| Compound | Case | Method | Remark | Activation energy from the adsorbed state [eV] | E_TS (relative to separated reactants) [eV] | Backward barrier [eV] | Overall activation energy (maximum energy increase from any state to any subsequent state) [eV] |
|---|---|---|---|---|---|---|---|
| amorphous SiO2 with 4.1 F per nm² | etch step (*O)2SiF2 + H2O(g) → (*O)SiF2(OH) + *OH (H2O breaking the Si-O back bond), at the Si that starts bonded to F at 1.56, F at 1.58, O at 1.60 and O at 1.61 Å, whose 1.61 Å bond breaks, 1.45 nm² cell | HSE06-D3(BJ)//r2SCAN+rVV10 with a CCSD(T) cluster correction | r2SCAN+rVV10 missed its lab check on barriers; one patch of a glass that a learned potential made; one site of one small amorphous model; the surface is metastable, as it has a lower form | 1.33 | 1.05 | 1.06 | 1.33 |